Computed values

1. o-hafnium oxide (Pca2₁), vacancy-aluminum pair (V_O–Al_Hf), charge 0, spin 1/2, on the O site with 4 Hf at a mean 2.18 Å, about C1 symmetry, nucleus: Hf with 6 O at 2.03 to 2.21 Å, with the most spin: PBEsol on HSE06 geometries (remark: hardly checked against measurements for such a metal; the electron may be partly the host's own; the orbital term is left out, and may be large; the isotropic part lacks core polarization) isotropic component of the ¹⁷⁷Hf hyperfine tensor 147 MHz, ¹⁷⁷Hf dipolar HFC A_dip (A∥ = A_iso + 2A_dip) 11.4 MHz
2. HfSiO4 (I41/amd), Si on Hf's site next to Si on Hf's site, charge -1, spin 1/2, about C1 symmetry, nucleus: Hf with 8 O at 2.06 to 2.31 Å, 3.19 Å from the atom with the most spin: hybrid DFT (HSE06) (remark: this charge is never the stable one; the isotropic part lacks core polarization) isotropic component of the ¹⁷⁷Hf hyperfine tensor 1.20 MHz, ¹⁷⁷Hf dipolar HFC A_dip (A∥ = A_iso + 2A_dip) 0.16 MHz
3. ordered Hf₀.₅Zr₀.₅O₂ (Pc), nitrogen-aluminum pair (N_O–Al_Hf), polar orthorhombic phase, Hf and Zr in alternate (001) planes, charge +3, spin 1/2, on the O site with 2 Hf and 1 Zr at a mean 2.11 Å, about C1 symmetry, nucleus: Hf with 7 O at 2.08 to 2.28 Å, 3.03 Å from the atom with the most spin: DD-PBE0 on HSE06 geometries (remark: the isotropic part lacks core polarization) isotropic component of the ¹⁷⁷Hf hyperfine tensor 4.51 MHz, ¹⁷⁷Hf dipolar HFC A_dip (A∥ = A_iso + 2A_dip) 0.72 MHz
4. theta-alumina, magnesium-hafnium pair (Mg_Al–Hf_Al), charge -1, spin 1/2, on the Al site with 6 O at a mean 1.93 Å and the Al site with 6 O at a mean 1.93 Å, about C1 symmetry, nucleus: Hf with 6 O at 2.05 to 2.26 Å, part of the defect and with the most spin: PBEsol on HSE06 geometries (remark: hardly checked against measurements for such a metal; the orbital term is left out, and may be large; the isotropic part lacks core polarization) isotropic component of the ¹⁷⁷Hf hyperfine tensor 220 MHz, ¹⁷⁷Hf dipolar HFC A_dip (A∥ = A_iso + 2A_dip) -10.1 MHz
5. beta-silicon nitride, hafnium-hafnium pair (Hf_Si–Hf_Si), charge -1, spin 1/2, about C1 symmetry, nucleus: Hf with 5 N at 1.98 to 2.79 Å, part of the defect and with the most spin, mean of 2 alike: hybrid DFT (HSE06) (remark: hardly checked against measurements for such a metal; the orbital term is left out, and may be large; the isotropic part lacks core polarization) isotropic component of the ¹⁷⁷Hf hyperfine tensor 36.8 MHz, ¹⁷⁷Hf dipolar HFC A_dip (A∥ = A_iso + 2A_dip) 16.3 MHz